Computed values

| formula | space group | functional | remark | maximum atomic magnetic moment μ_max [μ_B] | magnetization [T] |
|---|---|---|---|---|---|
| MnRh2O5H | P-6m2 | r²SCAN+rVV10 | the magnetic order is undecided | 2.89 | 0.00 |